When the etch step SF6(g) → 2 F (each on 1 Si) + SF4 (on 1 Ni), where the SF4 is held only through its F, with no bond from its S to the surface (SF6 breaking its S-F bond) on (010)-oriented NiSi with a bare surface (Pnma axes, b shorter than a and c) (1.13 nm² slab cell) is calculated with r²SCAN+rVV10 (remark: not checked against measurements; a structure isn't fully relaxed; the surface is metastable, as it has a lower form), the E(TS) − E(adsorbed state) is 0.39 eV, the ΔE_TS (relative to the separated reactants) is 0.13 eV, the barrier height for the reverse reaction is 5.24 eV and the highest overall barrier between any state and a later state on the energy profile is 0.39 eV.